{"compound": "surface reaction Ru(acac)(CO)₂(ads) → Ru(CO)₂(ads) + acac(ads) on Ru(0001)", "system": "acac: acetylacetonate", "method": "r2SCAN+rVV10//rev-vdW-DF2", "remark": "this method puts whole depositions too far uphill", "reaction energy for separately adsorbed reactants and products [eV]": 0.02}